According to EV93, the (11-20) surface of NiCu4Al2 (space group R3m) (4.0 Å film) has a density of states within about 0.2 eV of the Fermi level of 0.726 states/eV per atom.
According to WC, the (100) surface of BaScSi (space group P4/nmm) (4.8 Å film) (remark: doubtful: it includes the strain energy of another functional's geometry) has a surface energy of 0.82 J/m².
At the HSE level, the (11-20) surface of Cd2Zn2S3Se (space group R3m) (6.0 Å film) shows an ionization potential of 6.44 eV.
At the r²SCAN level, the neutral Sc_i defect in Bi2PtSc6 (space group P31m) (calculated in a cell of 27 atoms) shows a density of states within about 0.4 eV of the Fermi level of 0.884 states/eV per atom.